## polar orthorhombic (Pca21) HfO2 with Sn on 6.25% of the cation sites, (001) film at -2% biaxial strain, one quasi-random Hf30Sn2O64 cell
HSE06 on r2SCAN+rVV10 geometries results
remark: not checked against measurements
calculated band gap (counting any defect levels): 5.7 eV

## tetragonal (P42/nmc) HfO2:Nd with Nd at a cation-site fraction of 6.25% and compensating V_O at an O-site fraction of 1.56%, Hf30Nd2O63 SQS supercell, one configuration, matched to the polar phase's (111) plane at -2% biaxial strain, own lowest-energy orientation
GGA-PBEsol results
remark: not checked against measurements; the tetragonal cell is distorted, and is tetragonal only on average; 4f levels left out
calculated band gap (counting any defect levels): 4.2 eV

## ZrO2:Y,Sc (P21/c monoclinic), Y on 3.12% and Sc on 3.12% of cation sites, compensating vacancies on 1.56% of O sites, unstressed, disorder represented by a single Zr30YScO63 quasirandom cell
HSE results
remark: not checked against measurements
calculated band gap (counting any defect levels): 5.2 eV

## wurtzite GaN doped with 25% La on the cation sites, unstressed, disorder represented by a single Ga36La12N48 quasirandom cell
HSE06 on r2SCAN+rVV10 geometries results
remark: this method missed its lab check
calculated band gap (counting any defect levels): 2.4 eV

## polar o-HfO2 co-doped on the cation sublattice with Sc (6.25%) and Ta (6.25%), stress-free, single Hf28Sc2Ta2O64 special quasirandom structure, collective polarization reversal through the nonpolar tetragonal intermediate
HSE06 on r2SCAN+rVV10 geometries results
calculated band gap (at the transition state): 5.5 eV

## monoclinic (P21/c) Hf0.5Zr0.5O2 with Sc on 12.5% of the cation sites and Ta on 12.5% of the cation sites, stress-free, one quasi-random Hf12Zr12Sc4Ta4O64 cell
HSE06 on r2SCAN+rVV10 geometries results
remark: not checked against measurements
calculated band gap (counting any defect levels): 5.0 eV

## wurtzite AlN with 8.33% Mg and 8.33% Zr on the cation sublattice, (0001) thin film under -3% biaxial strain, one quasirandom Al40Mg4Zr4N48 supercell
HSE06 on r2SCAN+rVV10 geometries results
remark: this method missed its lab check
calculated band gap (counting any defect levels): 3.8 eV

## polar orthorhombic (Pca2_1) ZrO2, Ca on 3.12% of cation sites, compensating O vacancies on 1.56% of O sites, uncompensated O vacancies on 1.56% of O sites, stress-free, single Zr31CaO62 special quasirandom structure, collective polarization reversal through the nonpolar tetragonal intermediate
HSE06 on r2SCAN+rVV10 geometries results
calculated band gap (at the transition state): 2.3 eV

## HfO2 (polar orthorhombic Pca2₁) doped with Mg on 3.12% of the cation sublattice and charge-balanced by vacancies on 1.56% of O sites, Hf31MgO63 SQS supercell, one configuration, matched to the polar phase's (111) plane at +2% biaxial strain, own lowest-energy orientation
GGA-PBEsol results
remark: not checked against measurements
calculated band gap (counting any defect levels): 3.8 eV

## anatase TiO2 with 2 Ta for Ti and 2 N for O in 8 formula units, lowest arrangement found, stress-free, space group P2221
DD-PBE0 on r2SCAN+rVV10 geometries results
remark: not checked against measurements
calculated band gap: 2.3 eV

## polar o-HfO2 co-doped on the cation sublattice with Al (6.25%) and Nb (6.25%), stress-free, single Hf28Al2Nb2O64 special quasirandom structure, collective polarization reversal through the nonpolar tetragonal intermediate
HSE06 on r2SCAN+rVV10 geometries results
remark: the tetragonal structure is distorted
calculated band gap (at the transition state): 4.8 eV

## perovskite LaLuO3, (001) film at +3% biaxial strain, space group P21/m
HSE06 on r2SCAN+rVV10 geometries results
remark: not checked against measurements; 4f levels left out
calculated band gap: 6.4 eV